With LDA, we obtain for Zr4InN2S (P-6m2, No. 187) (using the Zr4InC2S cell parameters) a density of states within about 0.2 eV of the Fermi level of 0.402 states/eV per atom. With SG4, we obtain for Ta2CdC (P63/mmc) a density of states within about 0.2 eV of the Fermi level of 0.314 states/eV per atom.